DFT results

At the r2SCAN ΔSCF on r2SCAN+rVV10 geometries level, a surface Hf atom (bonded to 7 O; 2.5 Å below the adsorbate-free surface's top heavy atom) beside intact adsorbed ZrCp(NMe2)3 on amorphous HfO<sub>2</sub> with a surface OH density of 6.7 nm⁻² (adsorbed at a surface density of 0.84 × 10¹⁴ per cm²) (remark: its lab check passed, but had no case like this; one small patch, and a learned potential made the glass; a bond of the surface opens; less sure for a transition metal in a compound) shows a Hf 4f7/2 CLS relative to the substrate component of 0.60 eV, an initial-state Hf 4f7/2 chemical shift referenced to the substrate signal of 0.48 eV and a final-state component of the Hf 4f7/2 CLS (referenced to the substrate line) of 0.12 eV.